HSE12 gives rock-salt MgSe (Fm-3m, cubic) a computed E_gap of 2.97 eV. As measured, MgSe (zincblende, F-43m) has a band gap of 4.0 eV.

HSE06 predicts that Zr2MoSi6 (C222) has a computed E_gap of 0.00 eV.

vdW-DF3-opt2 predicts that BaAg4Sb2 (P4_2/mnm, tetragonal) has a computed E_gap of 0.00 eV.

HSE06 predicts that the LaZn2As2(10-11) surface (P-3m1, trigonal) (9.7 Å thin film) has a computed E_gap of 0.00 eV.